Simulation summary

Crystal & Case & Theory & Remark & ¹⁷O C_Q [MHz] & η (EFG) \\
\hline
InGaZnO$_{4}$ in a low-density amorphous state at 4.75 g/cm³ & O atom (neighbours Ga at 1.91 Å (which has 4 O), Zn at 2.04 Å (4 O), In at 2.19 Å (5 O), In at 2.40 Å (4 O); 2.81 Å from the defect) at interstitial H (charge -1; as H on metal; nearest metals In at 1.8 Å, Ga at 2.7 Å, Zn at 2.8 Å, Ga at 3.1 Å and In at 3.3 Å) & r²SCAN & such values missed their lab check; a learned potential made the glass; usually not the lowest form at this charge & -2.83 & 0.69 \\